DFT results

Formula	Symmetry	Functional	Result
C18H20Li2O12	P-1	r2SCAN+rVV10	EFG tensor eigenvalue Vzz for Li 0.137 ×10²¹ V/m²; Li-site field-gradient asymmetry parameter 0.45; magnitude of e²qQ/h at the Li site 0.133 MHz; highest Li NQR frequency 0.068 MHz
Sc2V2O7	Fd-3m	r2SCAN+U	absolute difference between majority- and minority-spin VBM energies 1.11 eV; opposite-spin conduction band edge above the CBM 0.94 eV
Ba11(CN2)2N6	P4_2/mnm	r2SCAN shifted to the HSE06 gap	static refractive index n(0) 2.45; electronic dielectric constant 5.98; n at 589 nm 2.91; long-wavelength birefringence 0.091; birefringence value (Δn) at λ = 589 nm 0.254; photon energy at which the direct absorption coefficient reaches 1 μm⁻¹ 1.67 eV
MgZr4Pd	P4/mmm	DFT (r2SCAN)	Drude plasma frequency 3.21 eV; root-mean-square Fermi velocity 3.29 ×10⁵ m/s; ρ0λ product 17.0 ×10⁻¹⁶ Ω m²; minimum plasma frequency 2.59 eV; maximum plasma frequency 3.48 eV; ρ × λ (best axis) 14.1 ×10⁻¹⁶ Ω m²